1. Si$_{2}$TaZr [Cmmm]: DFT (PBE) (remark: doubtful) density of electronic states g(E) within roughly 0.2 eV on either side of the Fermi level 0.471 states/eV per atom
2. T′-phase lanthanum cuprate, under +2.25% shear between [100] and [001]: DFT (PBEsol) average nearest-neighbor distance 2.190 Å, smallest first-neighbour distance of copper 1.981 Å, longest Cu–neighbour distance in the first coordination sphere 1.981 Å
3. MoReS$_{8}$W$_{2}$ [P-6m2], under +4.5% shear between [1-100] and [0001]: PBE+D3(BJ) magnetic moment per atom 0.03 Bohr magnetons per atom
4. CoFe$_{6}$Ni$_{2}$Pd [P4mm], uniaxially strained by -3% along [100]: PET-OMat-S (machine-learned potential) ΔE vs. the undeformed cell 4.029 meV/atom, σ (uniaxial, tension positive) -3.646 GPa
5. ordered PbS0.25Se0.25Te0.5 [Pmm2], -0.8% isotropic strain within the (001) plane: r2SCAN meta-GGA (remark: doubtful: the result may have an error that comes from the set-up or the analysis) conduction-band effective mass 0.17 m0
6. PdPt$_{3}$ [Cmmm], uniaxially strained by -0.5% along [100]: DFT (PBEsol) longest Pd–neighbour distance in the first coordination sphere 2.763 Å, avg. transverse strain ε$_{T}$ 0.185 %
7. As$_{2}$CaPd$_{2}$ [I4/mmm]: DFT (PBE) density of electronic states g(E) within roughly 0.2 eV on either side of the Fermi level 0.391 states/eV per atom
8. gallium antimonide, +2.4% equibiaxial strain in (110), other strain components zero: MACE-MPA-0+D3(BJ) (machine-learned potential) minimum optical phonon frequency ω$_{min}$ at the Γ point (imaginary modes negative) 194.9 cm⁻¹
9. ordered Ge$_{0.25}$Si$_{0.75}$O$_{2}$ [Fmm2]: DFT (PBE) formation energy from the elements -2.37 eV atom⁻¹
10. CGaPr$_{3}$ [Pm-3m]: DFT (PBE) volume 24.4 Å³ per atom
11. SnWO5 [I4mm]: DFT (PBEsol) minimum optical phonon frequency ω$_{min}$ at the Γ point (imaginary modes negative) -156.6 cm⁻¹
12. titanium dioxide [Pnma]: DFT (PBE) conduction-band effective mass 2.29 m0; vs expt.: TiO2 (anatase, I41/amd): electron mass 1 m_e (smallest effective mass, slightly oxygen-deficient)